Calculated properties

Calculations on monoclinic Ga7 P6 Sb1 (space group Cm, #8) with BEEF-vdW (remark: doubtful) yield a hole mass (harmonic mean over directions) of 0.309 m_e.
Calculations on trigonal Ba1 Mg2 O8 P2 (space group P-3, #147) ((0001) in-plane biaxial strain of -2%) with rSCAN (remark: doubtful) yield a hole mass (harmonic mean over directions) of 8.493 m_e.
Calculations on orthorhombic Cs1 Po1 (space group Pbam, #55) ((001) biaxial strain, ε∥ = +3%, ε⊥ = 0) with r2SCAN meta-GGA yield a hole mass (harmonic mean over directions) of 0.619 m_e.
With DFT-LDA, we obtain for monoclinic Ag2 S1 Se3 Si1 Zn1 (space group Cm, #8) (remark: doubtful) a hole mass (harmonic mean over directions) of 0.701 m_e.
Calculations on Mg6TiSe8 (space group Fm-3m) with PBEsol+U yield a hole mass (harmonic mean over directions) of 0.418 m_e, a shear modulus (Hill average) of 36.59 GPa, a Young's modulus (Hill average) of 90.03 GPa, an elastic constant C11 of 108.9 GPa and an elastic constant C12 of 28.96 GPa.
With LAK, we obtain for cubic Mg6 O8 Ti1 (space group Fm-3m, #225) a hole mass (harmonic mean over directions) of 2.041 m_e.
Calculations on tetragonal Ca1 H4 K2 (space group I4/mmm, #139) with DFT (PBEsol) (remark: doubtful) yield a hole mass (harmonic mean over directions) of 2.325 m_e.
With r2SCAN meta-GGA, we obtain for triclinic In2 S2 Se1 Te1 Zn1 (space group P1, #1) a hole mass (harmonic mean over directions) of 0.337 m_e and a median energy of the optical transitions of 5.227 eV.
Calculations on orthorhombic Ca1 Mg1 O10 Ti4 (space group Amm2, #38) (+0.5% [001] uniaxial strain) with r2SCAN meta-GGA yield a hole mass (harmonic mean over directions) of 2.373 m_e, an energy relative to the unstrained cell of 0.114 meV/atom and a uniaxial stress, positive in tension of 0.519 GPa.
Calculations on monoclinic C12H12S4 (space group C2/m, #12) (at a pressure of 4.5 GPa) with rVV10 yield a hole mass (harmonic mean over directions) of 2.725 m_e.
Calculations on monoclinic Cd1 Pb1 Rb4 Sn1 Zn1 (space group Cm, #8) with mBJ yield a hole mass (harmonic mean over directions) of 1.351 m_e.
Calculations on monoclinic Ag2 Hg1 S2 Se2 Si1 (space group C2, #5) with r2SCAN meta-GGA yield a hole mass (harmonic mean over directions) of 0.965 m_e.
Calculations on HfZrGeO6 (space group P3m1) with DFT (PBEsol) yield a hole mass (harmonic mean over directions) of 0.977 m_e.
With AM05, we obtain for Rb3AsS4 (space group I-43m) a hole mass (harmonic mean over directions) of 1.967 m_e.
With TASK, we obtain for Ag3NbS3Te (space group R3m) a hole mass (harmonic mean over directions) of 0.722 m_e.
With r2SCAN meta-GGA, we obtain for tetragonal Al4 Ga1 P5 (space group I-4, #82) a hole mass (harmonic mean over directions) of 0.338 m_e, a shear modulus (Hill average) of 53.19 GPa, a Young's modulus (Hill average) of 133.6 GPa, an elastic constant C11 of 151.6 GPa and an elastic constant C12 of 55.64 GPa.
Calculations on tetragonal Cd2 Hg1 Mg1 S4 (space group I-42m, #121) (-0.8% [100] uniaxial strain) with revTPSS yield a hole mass (harmonic mean over directions) of 0.378 m_e and a median energy of the optical transitions of 5.667 eV.
Calculations on tetragonal Al2 Be8 Co1 Ir1 (space group P-4m2, #115) (uniaxial ε_[100] = +1%, ε⊥ = 0) with LAK yield a hole mass (harmonic mean over directions) of 0.295 m_e.
Calculations on trigonal Be1 Cd7 S6 Se2 (space group P3m1, #156) with r2SCAN meta-GGA yield a hole mass (harmonic mean over directions) of 0.474 m_e.
With r2SCAN meta-GGA, we obtain for monoclinic Hf1 K2 Li2 Te4 (space group C2/m, #12) (remark: doubtful) a hole mass (harmonic mean over directions) of 0.432 m_e.
Calculations on triclinic C6H23N3NiO7Se (space group P-1, #2) with rVV10 (remark: doubtful) yield a hole mass (harmonic mean over directions) of 8.175 m_e.
With HSE06+D3, we obtain for monoclinic C5H5FIN (space group P21/m, #11) (remark: doubtful) a hole mass (harmonic mean over directions) of 2.370 m_e.
Calculations on C8H32B6CrO2 (space group P21/c) (at 6 GPa) with r2SCAN meta-GGA (remark: not the ground state; doubtful: the run may have ended in a false, metastable or unconverged electronic or spin state) yield a hole mass (harmonic mean over directions) of 7.274 m_e and a largest spin moment on one atom of 1.971 μB.
With mBJ, we obtain for B3 beryllium sulphide ((111) in-plane biaxial strain of +0.75%) a hole mass (harmonic mean over directions) of 0.580 m_e.